DFT results

harmonic transition-state theory on optB88-vdW//rev-vdW-DF2 run on the reaction MoCp2Cl2* → MoCp2Cl* + Cl* on Mo(110) precovered with 5.7 CH3 per nm², 1.75 nm² cell (remark: the same calculation in rev-vdW-DF2 missed its lab check on clean surfaces' barriers; an adsorbed state may be short-lived; may be too fast, as any rise to the separated fragments isn't counted) finished: log10(k1/s⁻¹), forward step, T = 200 °C = 7.4, log10(k1/s⁻¹), forward step, T = 300 °C = 8.3, log10(k1/s⁻¹), forward step, T = 400 °C = 9.0
HSE06 on r²SCAN+rVV10 geometries run on Re-doped 2H-MoSe2 (P63/mmc) with 4.17% of Mo sites substituted (6.7×10²⁰ cm⁻³), ordered uncharged dopants in a bulk layered crystal, r2SCAN+rVV10-optimized lattice of the undoped material, spin-orbit effects ignored (remark: this method missed its lab check; the sampled k-points may miss some valleys) finished: optical (conductivity) effective mass of electrons = 0.626 m0, ωp (unscreened) = 1.22 eV
RPBE//r²SCAN+rVV10 run on a-SiO2 slab with a surface OH concentration of 4.1 per nm², reaction O-H* + O-Sn(OMe)3* → (O)2Sn(OMe)2* + MeOH (later ligand exchange; following O-H* + Sn(OMe)4 → O-Sn(OMe)3* + MeOH; the grafted Sn is bonded to one O and one OH of the surface), in-plane supercell area of 1.45 nm² (remark: r2SCAN+rVV10 missed its lab check on barriers; one patch of a glass that a learned potential made) finished: reaction barrier = 0.60 eV, transition-state energy relative to the adsorbed products = 0.51 eV, maximum rise in energy from any state to a later one on the full reaction and desorption profile = 0.60 eV
ωB97M-V/SMD//B3LYP-D4 run on wet-etch step in which aqueous HF2⁻ breaks the Si-O bond of the SiO2 cluster model Si(OSiH3)F2-OSiH3, no further explicit solvent waters, etchant at 1 M, associative pathway (remark: this method missed its lab check; with so few waters the separated reactants lie too high, so the etchant seems too reactive) finished: reactant complex (RC) electronic energy relative to infinitely separated reactants = -43.4 kJ/mol, electronic energy of TS1 (Si–F bond formation) relative to the isolated reactants = -45.5 kJ/mol, first-intermediate (adduct) electronic energy relative to the free reactants = -68.1 kJ/mol, ΔE_TS2 vs. isolated reactants, Si-F formation + H transfer = 3.1 kJ/mol, INT2 (adduct) electronic energy relative to infinitely separated reactants = -74.0 kJ/mol, ΔE(IM3, adduct) relative to separated reactants = -75.2 kJ/mol
rev-vdW-DF2 run on Hf(NH3)Cl2(a) → Hf(NH3)Cl(a) + Cl(a) on HfN(100)-Hf/N (remark: this method puts whole depositions too far uphill) finished: ΔE_rxn (species adsorbed separately) = 0.88 eV
DD-r²SCAN run on hexagonal La2O3 in P-3m1, vanadium (V, which isn't a vacancy) on La's site, net spin 1 μB at charge +3 and 0 μB at charge +2 (remark: such values missed their lab check) finished: Franck–Condon relaxation energy in charge state +3 after a vertical transition from charge state +2 = 1.09 eV, Huang–Rhys factor in charge state +3, starting from the geometry of charge state +2 = 39, accepting-mode phonon energy ħΩ for charge state +3, along the +3/+2 configuration coordinate = 23 meV, Franck–Condon relaxation energy in charge state +2 after a vertical transition from charge state +3 = 1.20 eV, Huang–Rhys factor in charge state +2, starting from the geometry of charge state +3 = 41, accepting-mode phonon energy ħΩ for charge state +2, along the +3/+2 configuration coordinate = 25 meV
r²SCAN+rVV10 run on Si0.5Ge0.5(100) with OH on the Si atom and H on the Ge atom of every dimer, alternating sides along the row, band of the Hf-O stretch of O bonded to Hf and Si (mixed with the Si-O stretch of O bonded to Hf and Si; motion of the slab's own bonds; one mode per cell) at the reacting site after the step O-H* + HfCl4 → O-HfCl3* + HCl, in-plane cell area of 1.2 nm² (remark: one random arrangement of the alloy; the product may have lower forms) finished: mean bond distance of the stretching bonds = 1.883 Å, Cartesian spring constant between the bonded atoms along the internuclear axis = 26.0 eV/Å², weight of the assigned motion in the band = 39 %
r²SCAN run on amorphous In-Ga-Zn oxide (In:Ga:Zn = 2:1:2), O atom (bonded to 2 In and 2 Zn at 2.03 to 2.18 Å), defect-free, quenched sample 5 (remark: such values missed their lab check; a learned potential made the glass) finished: ¹⁷O QCC (C_Q) = -3.03 MHz, quadrupolar asymmetry = 0.07
RPBE//r²SCAN+rVV10 run on monoclinic HfO2(001) bearing 7.6 bridging OH per nm² (hydroxylated), reaction O-H* + O-GaMe2* → (O)2GaMe* + CH4 (later ligand exchange; following O-H* + GaMe3 → O-GaMe2* + CH4; the grafted Ga is bonded to two O of the surface), in-plane supercell area of 1.06 nm² (remark: r2SCAN+rVV10 missed its lab check on barriers; may be largely strain) finished: reaction barrier = 1.46 eV, transition-state energy relative to the adsorbed products = 1.53 eV
r²SCAN run on amorphous Ga-Zn mixed oxide with a molar Ga-to-Zn ratio of 1:2, Ga atom (bonded to 4 O; 3.81 Å from the defect) at an O vacancy (charge +2; the missing O was bonded to 1 Ga and 2 Zn; nearest metals Zn at 2.1 Å, Zn at 2.1 Å, Ga at 2.5 Å, Zn at 2.9 Å and Zn at 3.3 Å) (remark: such values missed their lab check; a learned potential made the glass; includes a lasting rearrangement of the glass) finished: ⁷¹Ga NMR quadrupolar coupling parameter C_Q = 10.8 MHz, quadrupolar asymmetry = 0.53
r²SCAN+rVV10 run on amorphous Si3N4 with 4.3 NH2 and 4.3 NH per nm², etch step (*N)SiF3 + HF(g) + HF(g) → *NH + HF(g) + SiF4(g) (HF breaking the last Si-N back bond, with a second HF as the proton's relay; once the site has reacted with 2 HF; the site also has a dative bond to *NH2), at the Si that starts bonded to F at 1.61, F at 1.61, F at 1.63, N at 1.73 and N at 2.15 Å, whose 1.73 Å bond breaks, 1.16 nm² cell (remark: not checked against measurements; its edge-sharing tetrahedra may be unusually reactive; one patch of a glass that a learned potential made; one site of one small amorphous model; the by-product is still bonded; the surface is metastable, as it has a lower form) finished: reaction energy before product desorption (relative to isolated reactants) = -1.54 eV, energy cost of releasing both volatile products from the surface into the gas phase = 1.05 eV
LAK with a full core hole on r²SCAN geometries run on amorphous Ga-Zn mixed oxide with a molar Ga-to-Zn ratio of 1:5, O atom (neighbours Ga at 1.91 Å (which has 4 O), Zn at 1.97 Å (4 O), Zn at 2.03 Å (4 O), Zn at 2.03 Å (4 O)), undefected host, quenched structure no. 1, broadening width 1 eV, energies corrected to reproduce the experimental peak in ZnO (remark: not checked against measurements; a learned potential made the glass) finished: O K-edge absorption intensity at the top of peak 1 of 3 (as a cross section) = 1.36 Mb, cross section at the 2nd of 3 maxima in the O K-edge NEXAFS = 1.21 Mb, σ_peak (O K-edge XAS, peak 3 of 3) = 0.34 Mb
HSE06 on r²SCAN geometries run on amorphous In-Ga mixed oxide with a molar In-to-Ga ratio of 2:1, Ga atom (bonded to 4 O; 3.57 Å from the defect) at interstitial H (charge -1; as H on metal; nearest metals In at 1.8 Å, In at 2.0 Å, Ga at 2.4 Å, Ga at 3.3 Å and Ga at 3.6 Å) (remark: such values missed their lab check; a learned potential made the glass; usually not the lowest form at this charge) finished: ⁷¹Ga NMR quadrupolar coupling parameter C_Q = 24.6 MHz
HSE06 on r²SCAN geometries run on amorphous InGaZnO_x (In/Ga/Zn molar ratio 1/1/2), O atom (bonded to 1 Ga and 2 Zn at 1.80 to 1.99 Å), defect-free quenched configuration #8 (remark: such values missed their lab check; a learned potential made the glass) finished: ¹⁷O QCC (C_Q) = -3.86 MHz
r²SCAN+rVV10 run on Y,W-codoped polar orthorhombic HfO2 (Pca2₁) with 6.25% Y and 3.12% W on the cation sites, cell and ions relaxed to zero stress, single Hf29Y2WO64 SQS cell finished: tr(ε^S)/3 (static, relative) = 21.8, static dielectric tensor component ε11 at fixed strain, with 1 along the long axis a = 19.3, static dielectric constant along b at fixed strain = 23.9, low-frequency dielectric constant along [001], the polar axis, at constant strain = 22.2
r²SCAN on HSE06 geometries run on HfZrO4 in Pc, La on Zr's site next to Ta on Hf's site, polar orthorhombic phase, Hf and Zr in alternate (001) planes, charge -1, spin 1/2, about C1 symmetry, nucleus: O with 1 Ta at 2.07 Å, 2 Zr at 2.13 to 2.25 Å and 1 Hf at 2.29 Å, 2.07 Å from the atom with the most spin finished: ¹⁷O quadrupole coupling constant = -1.70 MHz, N↑ − N↓ in the atom's Voronoi cell = 0.027 electrons
r²SCAN+rVV10 run on one F atom on free-standing monolayer H-phase WS2 with the closest cross-face pair of S vacancies (remark: bonds of the sheet break open; only between two bound sites, not for getting free) finished: zero-point correction to the barrier for crossing the sheet from where the species lands = 0.00 eV
HSE06 on r²SCAN geometries run on Cd-substituted InAlP2 (P-4m2, 12.5% of the Al sublattice, dopant concentration 1.4×10²¹ cm⁻³), ordered alloy, periodic dopants in charge state q = 0, undoped lattice parameters from r2SCAN, w/o SOC (remark: not checked against measurements; the band is ill-defined at some k-points; the mass is rough, as the band is strongly mixed) finished: ratio of doped to pristine band group velocity at the Fermi level, with supercell folding corrected for = 1.04
HSE06 on r²SCAN geometries run on amorphous InGaZnO_x (In/Ga/Zn molar ratio 2/3/1), Zn atom (bonded to 4 O; 3.39 Å from the defect) at interstitial H (charge -1; as H on metal; nearest metals Ga at 1.6 Å, In at 1.9 Å, Ga at 2.9 Å, In at 3.3 Å and Ga at 3.4 Å) (remark: such values missed their lab check; a learned potential made the glass; usually not the lowest form at this charge; includes a lasting rearrangement of the glass) finished: ⁶⁷Zn NMR quadrupolar coupling parameter C_Q = 10.2 MHz
r²SCAN run on amorphous InGaZnO_x (In/Ga/Zn molar ratio 1/4/1), O atom (bonded to 2 Ga and 1 Zn at 1.80 to 2.14 Å), defect-free quenched configuration #6 (remark: such values missed their lab check; a learned potential made the glass) finished: ¹⁷O QCC (C_Q) = -4.72 MHz, quadrupolar asymmetry = 0.49
LAK on r²SCAN geometries run on amorphous In-Zn oxide (In:Zn = 1:2), O atom (bonded to 3 In; 2.99 Å from the defect) at interstitial H (charge -1; as a hydroxyl; nearest metals In at 2.4 Å, Zn at 2.5 Å, Zn at 2.5 Å, In at 2.6 Å and Zn at 3.4 Å) (remark: such values missed their lab check; a learned potential made the glass; it may ionize in a larger cell; metals trap two of the electrons, and in HSE06 such forms are almost never as stable as charge +1) finished: ¹⁷O QCC (C_Q) = 4.83 MHz
r²SCAN+rVV10//rev-vdW-DF2 run on splitting of adsorbed SiCl4 into adsorbed SiCl3 and one Cl adatom on the Si-terminated (112) face of tetragonal MoSi2 precovered with chlorine at an areal density of 8.1 atoms/nm², in-plane cell area 1.24 nm² (remark: the same calculation in rev-vdW-DF2 missed its lab check on clean surfaces' barriers; the layer has a lower arrangement that the search missed; the saddle has no imaginary mode on a rigid slab; the surface itself rearranges; the layer rearranges into a higher form than its reference, and a lower one may exist; may include a further rebuilding of the surface; the saddle is mainly another motion than the bond's breaking) finished: apparent activation energy relative to the gas-phase reactant = 2.37 eV, transition-state energy relative to that on the clean surface, both referenced to the gas phase = 1.85 eV
RPBE ΔSCF on r²SCAN+rVV10 geometries run on bare Rh(111), C atom (in CH3; bonded to 3 H, and to 3 Rh of the surface) of the adsorbed product of the step NMe2* → NMe* + CH3* (earlier: NMe2 is adsorbed alone), coverage 1.01 per nm² (remark: not checked against measurements; the product may have lower forms) finished: core-level C 1s binding-energy shift (relative to C bonded to 3 H and N in gaseous HNMe2, after adding the adsorbate-free surface's work function) = -2.27 eV
r²SCAN+rVV10 run on nonpolar orthorhombic Pbcn polymorph of Hf0.5Zr0.5O2, polar-phase (101) in-plane lattice, ε∥ = +3%, this phase in its lowest-energy epitaxial orientation, single quasirandom Hf16Zr16O64 supercell finished: mean Hf charge state from Bader partitioning, positive for electron loss = 2.74 e, mean Zr charge state from Bader partitioning, positive for electron loss = 2.71 e, mean O charge state from Bader partitioning, positive for electron loss = -1.36 e
HSE06 run on t-phase ZrO2 (space group P42/nmc) with 6.25 cation% Ba and 12.5 cation% Nb, cell and ions relaxed to zero stress, single Zr26Nb4Ba2O64 SQS cell (remark: not checked against measurements; the tetragonal cell is distorted, and is tetragonal only on average) finished: minimum pseudocubic lattice parameter = 5.104 Å, bpc (apc ≤ bpc ≤ cpc) = 5.198 Å, longest pseudocubic lattice parameter = 5.440 Å
r²SCAN with HSE06 band edges run on tetragonal InAlP2 in P-4m2, C on the Al site, each chemical potential set to the energy per atom of the pure element (remark: not checked against measurements) finished: midgap formation energy = 5.58 eV, defect charge state q (EF at midgap) = 1 e
r²SCAN run on wurtzite gallium nitride, Mg–Be complex (Mg_Ga–Be_Ga), net magnetization 0 μB (q = 0), 1 μB (q = -1) (remark: one charge is never the lowest (negative U); the spin is unsure; one vibration describes it poorly; one charge would lose its carrier to a band; from an extrapolated curve; such barriers missed their lab check, and real ones can be far lower) finished: classical electron capture barrier at charge 0 from the configuration coordinate diagram = 0.04 eV
r²SCAN on r²SCAN+rVV10 geometries run on clean α-Al2O3(0001), Cl atom (bonded to Al of the surface) of the adsorbed product of the step BCl3 → BCl2* + Cl*, coverage 0.73 × 10¹⁴ cm⁻² (remark: the product may have lower forms) finished: Cl Bader charge (ground state) = -0.84 e, Bader charge of Cl with the core hole (hole charge included) = 0.02 e, screening electrons gained by the adsorbate with the core hole (Bader count, which overstates charge transfer) = 0.14
PBE0-D3(BJ)/SMD//B3LYP-D4 run on Si-Si bond-breaking attack of OH⁻(aq) on the Si(OH)3-SiF3 cluster model of silicon, 1 M etchant, 3 more waters treated explicitly, associative channel, distinct from the lowest-lying path found (remark: this method missed its lab check) finished: Δ‡G at 25 °C (greatest increase from the reactants or any preceding local minimum) = 66.5 kJ/mol
r²SCAN+rVV10 on r²SCAN geometries run on additional calcium atom in the amorphous HfO2 matrix, EF at midgap (remark: not checked against measurements; a learned potential made the glass) finished: thermodynamically stable charge state = 2 e
a collision-limit estimate on ωB97M(2)//PBE0-D3(BJ) run on gas-phase reaction Cr(CO)5(PH3) → Cr(CO)4(PH3) + CO (remark: not checked against measurements) finished: upper-bound log10 k(p→∞) at 200 °C, with k in s⁻¹ = -2.5, upper-bound log10 k(p→∞) at 300 °C, with k in s⁻¹ = 1.2, upper-bound log10 k(p→∞) at 400 °C, with k in s⁻¹ = 3.8
r²SCAN-D4//ωB97X-D3(BJ) run on gas-phase ligand exchange between ReF6 and BCl3 to form ReClF5 and BCl2F (remark: not checked against measurements; strong spin-orbit coupling is left out) finished: H(TS) − H(separated reactants) at 298 K, doublet path, step 1 of 2 = 79.7 kJ/mol